First-principles data

| Crystal | Symmetry | Case | Theory | Remark | Result |
|---|---|---|---|---|---|
| CdSiN2(010) | Pna21 | film 13.3 angstroms in thickness | r2SCAN+SOC | - | ionization energy 5.70 eV |
| RuCo3Ni3 | R3m | - | SevenNet-0 (machine-learned potential) | - | bulk modulus 229 GPa |
| Pt2Cu | - | (0001) film, about 13 Å thick | HSE12 | - | work function 5.79 eV |
| Ir4Cu | I4/m | Ag_Cu defect, 1 of 8 replaced | vdW-DF3-opt1 | doubtful: it includes the strain energy of another functional's geometry | substitution energy 1.10 eV |
| Ca4LaSe5 | - | (001) surface slab, approx. thickness: 15 Å, orientation: {100} (parent cubic basis) | r2SCAN meta-GGA | - | work function 2.56 eV |
| Cr3Si-type Mo3Al | - | - | HSE06 hybrid DFT | - | density of states within about 0.4 eV of the Fermi level 0.367 states/eV per atom |
| Hf2NbCN2(110) | I4mm | film 9.0 angstroms in thickness | r2SCAN+D3(BJ)-ATM+SOC | - | work function 2.69 eV |
| BaV3O8 | P21/m | Pd_V defect (site 3 of 3), 1 of 12 replaced | HSE12 | doubtful | theoretical widest gap near the Fermi level 1.951 eV |
| K2MnCl4Br2 | I4/mmm | - | r2SCAN meta-GGA | - | lattice constant a 6.991 Å; lattice constant c 9.973 Å |
| W3Mo2Si10 | I4/mmm | - | DFT (PBEsol) | - | elastic constant C33 547.4 GPa; elastic constant C44 209.2 GPa; Poisson's ratio (Hill average) 0.164 |
| RbLi2F3(100) | I4/mmm | film 9.6 angstroms in thickness | HSE06 hybrid DFT | - | mean distance to the nearest neighbour 2.034 Å; distance between the film's outermost nuclei 7.902 Å; shortest distance between two atoms 1.798 Å |
| AgAl7 | Fm-3m | Li_Ag defect, 1 of 4 replaced | rVV10 | - | density of states within about 0.4 eV of the Fermi level 0.384 states/eV per atom |
| L11 PtCu | R-3m | - | rVV10 | - | density of states within about 0.4 eV of the Fermi level 0.587 states/eV per atom |
| NbSn2S6 | - | neutral V_Sn defect in a sheet, calculated in a cell of 36 atoms | DFT (PBEsol) | - | density of states within about 0.4 eV of the Fermi level 0.486 states/eV per atom |
| TlInF3 | I4/mmm | (100) surface, 6.5 Å film | DFT (PBEsol) | - | surface energy 0.30 J/m² |
| MoReS4 | Pmmn | 2D slab, 1 monolayer | r2SCAN+rVV10 | - | work function 4.59 eV |
| Ca3ZnTa4N4O8 | P-42m | - | mBJ | doubtful | electron effective mass 0.46 electron masses |
| LaY2Fe8Ni | R3m | - | r2SCAN meta-GGA | - | density 7.117 g/cm³; mean distance to the nearest neighbour 2.636 Å; lattice constant a 5.185 Å; lattice constant c 24.72 Å; mean distance from Ni to its 6 nearest neighbours 2.534 Å; mean distance from Fe to its 6 nearest neighbours 2.556 Å |
| CdGa2O4 | P-42m | neutral O vacancy, 28-atom cell, from the pure elements | vdW-DF-cx | doubtful: it includes the strain energy of another functional's geometry | formation energy 3.70 eV |
| FeIrB | - | (100) film, about 8 Å thick (on the ordered crystal's own axes), with Ru for the outermost Fe | DFT (PBEsol) | - | theoretical band gap 0.00 eV |
| NbS2Br2 | C2/m | sheet, 3 layers | r2SCAN+rVV10 | - | electron affinity 4.04 eV |
| Cd5OS4(100) | I-4m2 | film 8.1 angstroms in thickness | DFT-LDA | doubtful: the cells may differ in a second way, such as a distortion that only some of them made, so their differences needn't come from the stated change | theoretical smallest direct gap 1.082 eV |
| Ta3NbIr5 | Imm2 | - | r2SCAN meta-GGA | doubtful: the cells may differ in a second way, such as a distortion that only some of them made, so their differences needn't come from the stated change | lattice constant a 3.927 Å; lattice constant b 8.349 Å; lattice constant c 8.681 Å |
| Ta2Se | P4/nmm | - | r2SCAN meta-GGA | - | density of states within about 0.4 eV of the Fermi level 0.563 states/eV per atom |
| ZrSn4S10 | - | Cl substituting for S (site 2 of 5) in a sheet, 1 in 20 | HSE06 hybrid DFT | - | theoretical widest gap near the Fermi level 1.458 eV; theoretical gap between filled and empty levels 0.000 eV |
| In2Sn | C2/m | (001) surface, 6.5 Å film | DFT (PBEsol) | - | surface energy 0.42 J/m² |
| cesium hexafluorobromate(V) (CsBrF6) | R-3m | - | r2SCAN meta-GGA | doubtful | hole mass (harmonic mean over directions) 3.107 m_e |
| Ti2CrIr | P4/mmm | - | r2SCAN meta-GGA | - | lattice constant a 3.031 Å; lattice constant c 6.172 Å; density 9.957 g/cm³; mean distance to the nearest neighbour 2.620 Å; mean distance from Ti to its 14 nearest neighbours 2.816 Å |
| Y4Au3Zn | Pmm2 | neutral Zn_i defect, calculated in a cell of 32 atoms | SOGGA | - | density of states within about 0.4 eV of the Fermi level 0.806 states/eV per atom |
| YInGeS4 | P21 | Sc_Y defect, 1 of 4 replaced | evGW0@PBEsol | - | theoretical widest gap near the Fermi level 2.757 eV; theoretical gap between filled and empty levels 2.757 eV |
| Ti2Ru3Ga | P-3m1 | - | r2SCAN meta-GGA | - | lattice constant a 4.304 Å; lattice constant c 10.52 Å |
| Heusler ZrAu2In | Fm-3m | - | AM05 | - | density of states within about 0.4 eV of the Fermi level 0.363 states/eV per atom |